Simulation summary

Crystal	Space group	Case	Theory	Remark	Result
Si42C10O64 model of amorphous silicon oxycarbide containing 9 at.% carbon and no hydrogen	-	reaction Si-C + H2O → Si-OH + H-C of one molecule with one Si-C bond, at the bond with the lowest-energy activated complex found	rev-vdW-DF2 on r2SCAN+rVV10 geometries	barely checked against measurements; the glass is a bond-switching model; probably about 0.2 eV too low, to judge by coupled cluster on molecules	reaction barrier measured from the molecule's most stable state beside the bond 0.80 eV
alpha-Al2O3	R-3c	Cu on Al's site, charge 0, spin 1, about C3 symmetry, nucleus: Cu with 6 O at 1.93 to 2.00 Å, part of the defect and with the most spin	r2SCAN on HSE06 geometries	-	Voronoi atomic spin population ρ 1.017 electrons
hydrogen-terminated Si(001) 2×1 surface	-	band of the twist of GeH2 bonded to two Si (mixed with the wag of GeH2 bonded to two Si; one mode per cell) at the reacting site before the step H* + H* → H2(g) (with both atoms from the first of two neighbouring top atoms that aren't dimerised (SiH-H and GeH-H); each site atom also has an outer H), in-plane cell area of 2.4 nm²	DFT (PBEsol)	not checked against measurements; rough, from few k-points	infrared band strength per cell, summed over the two in-plane axes 230 km/mol
Ru	P63/mmc	Ti-Ti pair (Ti on Ru's site), 96-site supercell, 5.06 Å apart, on lattice sites 5.06 Å apart, sharing 1 host neighbour	r2SCAN meta-GGA	this method missed its lab check on indium's pairs in Cu and Ag	pair binding energy (positive when binding is favorable) -0.012 eV
non-crystalline InGaZnO4	-	O atom (neighbours Zn at 1.96 Å (which has 4 O), Zn at 1.97 Å (4 O), In at 2.06 Å (4 O); 2.31 Å from the defect) at interstitial H (charge -1; as H on metal; nearest metals In at 1.8 Å, Zn at 2.0 Å, In at 2.2 Å, In at 2.7 Å and Zn at 2.8 Å)	LAK ΔSCF on r2SCAN geometries	not checked against measurements; a learned potential made the glass; usually not the lowest form at this charge; without the cell's charged background, about 0.2 eV higher per unit of positive charge	ΔBE(O 1s) relative to the O mean in the defect-free film -0.87 eV
gas-phase reaction SiF2 → SiF + F	-	-	ωB97M(2)//PBE0-D3(BJ)	-	bond dissociation energy at 298 K (as an enthalpy) 642.7 kJ mol⁻¹
hydrogenated amorphous silicon carbonitride (SiCN:H) with 21% H (modelled as Si46N32C26H28)	-	one CH4 molecule, at one cell's lowest site, centred 2.46 Å from the nearest atom of the undisturbed glass, closest contact H to H 2.21 Å	r2SCAN+rVV10	not checked against measurements; the glass is a bond-switching model; for the intact gas, which may also react with the glass	energy of solution from the gas phase (negative if energetically favourable) -0.41 eV; zero-point energy correction to the solution energy 0.05 eV
Hf3As2	Pnma	crystal structure from r²SCAN, cell edges b, c, a in order of increasing length	DFT (PBEsol)	-	areal ballistic conductance for transport normal to the (111) plane 0.236 ×10¹⁵ S/m²